PBEsol gives Sn2AuPdLa in P4/nmm, #129 (+1.5% strain along the [110] axis, no transverse cell relaxation) a density of states within about 0.2 eV of the Fermi level of 0.411 states/eV per atom, an energy relative to the unstrained cell of 1.774 meV/atom and a uniaxial stress, positive in tension of 1.823 GPa.
r2SCAN+SOC predicts that Ru4Ti3Mg in R-3m, #166 (+2% isotropic strain within the (0001) plane) has a density of states within about 0.2 eV of the Fermi level of 0.594 states/eV per atom, an energy relative to the unstrained cell of 10.15 meV/atom and a mean in-plane stress, positive in tension of 5.691 GPa.
PBEsol predicts that TaAu3Te4 in P-42m, #111 (ε_biax = +2% in the (001) plane, all other strains zero) has a density of states within about 0.2 eV of the Fermi level of 0.122 states/eV per atom, an energy relative to the unstrained cell of 4.604 meV/atom and a mean in-plane stress, positive in tension of 1.273 GPa.
mTASK predicts that MoMgN2 in R-3m, #166 (in the unit cell of MgTiN2) has a density of states within about 0.2 eV of the Fermi level of 0.275 states/eV per atom and a mean Fermi velocity of 4.363 10⁵ m/s.
HSE06 predicts that Ga2ZnV in I-4m2, #119 has a density of states within about 0.2 eV of the Fermi level of 0.295 states/eV per atom and a mean Fermi velocity of 6.785 10⁵ m/s.
r2SCAN-L gives AgBaBr6 in R-3m, #166 a density of states within about 0.2 eV of the Fermi level of 0.402 states/eV per atom.
BEEF-vdW gives ZnAuSr2 in P21/m, #11 (-0.75% isotropic strain within the (001) plane) a density of states within about 0.2 eV of the Fermi level of 0.681 states/eV per atom.
WC predicts that Al4Ni2CoZr in P4/mmm, #123 (in the unit cell of TiCoNi2Al4) has a density of states within about 0.2 eV of the Fermi level of 0.481 states/eV per atom.
rev-vdW-DF2 predicts that PtTiSe2Te2 in P3m1, #156 (uniaxial [1-100] strain of -1.5%) has a density of states within about 0.2 eV of the Fermi level of 0.415 states/eV per atom, an energy relative to the unstrained cell of 1.345 meV/atom and a uniaxial stress, positive in tension of -1.233 GPa.
LDA gives D022 Pd3Ta (pressurized to 10 GPa) a density of states within about 0.2 eV of the Fermi level of 0.357 states/eV per atom and a mean Fermi velocity of 5.369 10⁵ m/s.
MS0 gives MgHf4N2S in P-6m2, #187 a density of states within about 0.2 eV of the Fermi level of 0.357 states/eV per atom.
mBEEF predicts that GeTe in Pmma, #51 has a density of states within about 0.2 eV of the Fermi level of 0.196 states/eV per atom and a mean Fermi velocity of 4.697 10⁵ m/s.